Calculated properties

silver in place of an iridium atom in amorphous Ir45Ta55 (average over sites) was studied in r2SCAN (remark: a learned potential made the glass), where its q_Bader(Ag) equals -0.48 e, its volume enclosed by the zero-flux surfaces around Ag equals 16.1 Å3, its m_Ag equals 0 Bohr magnetons and its first-neighbour distance of the Ag atom equals 2.66 angstrom.